First-principles data

LiAu3Ga intermetallic in P21/m, spin-unpolarized
functional: r²SCAN
average volume per atom: 16.9 Å3/atom

Cs2GeSb4Zn3 in Ibam
functional: r²SCAN
average volume per atom: 31.8 Å3/atom

Ta2Ni3Ru3 intermetallic in Pmmm
functional: r²SCAN
average volume per atom: 13.3 Å3/atom

CdSnSbP in I212121
functional: r²SCAN+rVV10
average volume per atom: 29.5 Å3/atom

HfCd7Sb16 (hafnium cadmium antimonide) in I222
functional: r²SCAN+rVV10
average volume per atom: 30.8 Å3/atom

CuMgP2O7 in P-1
functional: r²SCAN+U+rVV10
average volume per atom: 10.6 Å3/atom

ErPdSn intermetallic in P-62m
functional: r²SCAN
average volume per atom: 21.1 Å3/atom

Mn3Fe3Ge2 in P-6m2
functional: r²SCAN
average volume per atom: 13.0 Å3/atom